CaGeO3 perovskite (Pnma) was studied in r2SCAN, where its calculated maximum bandgap in the neighbourhood of the Fermi energy equals 2.880 eV and its calculated ε(lowest unoccupied) − ε(highest occupied) equals 2.880 eV.
SrBi$_{2}$S$_{4}$ (Cmcm) was studied in GW (G₀W₀@r2SCAN), where its calculated maximum bandgap in the neighbourhood of the Fermi energy equals 1.557 eV and its calculated ε(lowest unoccupied) − ε(highest occupied) equals 1.557 eV.
Within optPBE-vdW, YF3 (P-3c1) is found to have a calculated maximum bandgap in the neighbourhood of the Fermi energy of 7.566 eV and a calculated ε(lowest unoccupied) − ε(highest occupied) of 7.566 eV.
Within HSE06, As substituting for Se in MgCdSSe (Pmc21) (1 in 8) is found to have a calculated maximum bandgap in the neighbourhood of the Fermi energy of 1.260 eV, a calculated ε(lowest unoccupied) − ε(highest occupied) of 1.260 eV, a total spin magnetic moment of the cell of 1 μB and a max. atomic spin moment m$_{s}$ of 0.457 μB.
Within TPSS, AlB$_{5}$N$_{6}$ (P3m1) is found to have a calculated maximum bandgap in the neighbourhood of the Fermi energy of 3.491 eV and a calculated ε(lowest unoccupied) − ε(highest occupied) of 3.491 eV.
Within PBEsol, Mg$_{3}$CdF$_{8}$ (Cmmm) is found to have a calculated maximum bandgap in the neighbourhood of the Fermi energy of 4.822 eV and a calculated ε(lowest unoccupied) − ε(highest occupied) of 4.822 eV.
Within HSEsol, a neutral Sr-site vacancy (V$_\text{Sr}$) (16-fold site) in Li$_{4}$Sr$_{3}$Si$_{2}$N$_{6}$ (C2/m) (calculated in a cell of 45 atoms) is found to have a calculated maximum bandgap in the neighbourhood of the Fermi energy of 2.662 eV, a calculated ε(lowest unoccupied) − ε(highest occupied) of 0.343 eV, a total spin magnetic moment of the cell of 1.995 μB and a max. atomic spin moment m$_{s}$ of 0.249 μB.
Mo$_{2}$RuTe$_{4}$ (P1) was studied in HSE06, where its calculated maximum bandgap in the neighbourhood of the Fermi energy equals 0.637 eV and its calculated ε(lowest unoccupied) − ε(highest occupied) equals 0.637 eV.